First-principles data

crystal	space group	measured	functional	result
Sr₃V(BO₃)₃	R3̄	-	r²SCAN+U shifted to the HSE06 gap	refractive index at 589 nm (across c) 1.76; refractive index at 589 nm (along c) 1.79
Rb3La2HoTe6	C2/m	-	r²SCAN+rVV10 shifted to the HSE06 gap	refractive index at 589 nm (perpendicular to the ab plane) 2.53; refractive index at 589 nm (along b) 2.79; refractive index at 589 nm (along a) 2.79
Sr₂TmNbO₆	Imm2	-	r²SCAN shifted to the HSE06 gap	refractive index at 589 nm (along a) 2.04; refractive index at 589 nm (along b) 2.04; refractive index at 589 nm (along c) 2.03
RbAg₂NbBr₈	P1̄	-	r²SCAN+rVV10 shifted to the HSE06 gap	refractive index at 589 nm (at 28° from c) 2.07; refractive index at 589 nm (at 53° from a) 2.30; refractive index at 589 nm (at 39° from a) 2.85
LiWF₆	P1̄	-	r²SCAN+U shifted to the HSE06 gap	refractive index at 589 nm (at 25° from b) 1.60; refractive index at 589 nm (at 51° from c) 1.63; refractive index at 589 nm (at 44° from a) 1.63
YbBrCl₂	C2/m	-	r²SCAN+rVV10 shifted to the HSE06 gap	refractive index at 589 nm (at 25° from c) 1.84; refractive index at 589 nm (at 45° from a) 1.95; refractive index at 589 nm (along b) 1.96
SrUO₂N	I4/mcm	-	r²SCAN shifted to the HSE06 gap	refractive index at 589 nm (across c) 2.10; refractive index at 589 nm (along c) 2.51
K2ZnMnCl6	R-3	-	r²SCAN+U shifted to the HSE06 gap	refractive index at 589 nm (across c) 1.80; refractive index at 589 nm (along c) 1.79
Na4AgAuAs2	C2/m	-	r²SCAN shifted to the HSE06 gap	refractive index at 589 nm (perpendicular to the ab plane) 2.27; refractive index at 589 nm (along b) 3.08; refractive index at 589 nm (along a) 4.25
FeHP2O7	P21/c	-	r²SCAN+U shifted to the HSE06 gap	refractive index at 589 nm (along b) 1.72; refractive index at 589 nm (at 42° from a) 1.72; refractive index at 589 nm (at 17° from c) 1.75
Ag₂SO₄	I4̄2m	Ag2SO4 (Fddd): refractive index 1.758	r²SCAN shifted to the HSE06 gap	refractive index at 589 nm (across c) 1.76; refractive index at 589 nm (along c) 1.80
Rb₃PbMn₂F₉	P3̄m1	-	r²SCAN+U shifted to the HSE06 gap	refractive index at 589 nm (across c) 1.58; refractive index at 589 nm (along c) 1.59